DFT results

Ir$_6$RuHf (P4/mmm) by DFT (PBEsol) → ΔH$_f$ -0.34 eV atom⁻¹
TiCo4Ga (F-43m) by DFT-LDA (remark: doubtful) → ΔH$_f$ -0.32 eV atom⁻¹
BeMgCd$_4$Se$_5$Te (Cm) by DFT (PBEsol) → ΔH$_f$ -0.61 eV atom⁻¹
In$_2$Au$_3$Mg (P$\bar{3}$m1) by DFT (PBEsol) (remark: doubtful: it relaxed to a cell whose proportions differ from the given one's by over 8%) → ΔH$_f$ -0.29 eV atom⁻¹
Ti$_3$Si$_4$C$_7$ (R3m) by DFT (PBEsol) → ΔH$_f$ -0.14 eV atom⁻¹
CuSiP$_2$ (P$\bar{4}$m2) by DFT-LDA → ΔH$_f$ -0.18 eV atom⁻¹
CaAu2SiSTe3 (Cm) by r2SCAN meta-GGA → ΔH$_f$ -0.53 eV atom⁻¹
CuIr$_2$Mg$_3$ (Cmmm) by r2SCAN meta-GGA → ΔH$_f$ -0.29 eV atom⁻¹
SrBa$_2$TeO$_6$ (R$\bar{3}$) by DFT-LDA → ΔH$_f$ -2.71 eV atom⁻¹
GaMn$_2$AgTe$_4$ (I$\bar{4}$2m) by DFT-LDA (remark: doubtful: it includes the strain energy of another functional's geometry) → ΔH$_f$ 0.10 eV atom⁻¹
Mg$_2$STe (I$\bar{4}$2d) by PET-MAD-S 1.6 (machine-learned potential) → ΔH$_f$ -1.35 eV atom⁻¹
MoWHfTa (F$\bar{4}$3m) by DFT (PBEsol) → ΔH$_f$ -0.01 eV atom⁻¹